Crystal & Space group & Functional & Enthalpy of formation [eV/atom] \\
\hline
LaRu2Ge2 & I4/mmm & PET-OMat-S (machine-learned potential) & -0.67 \\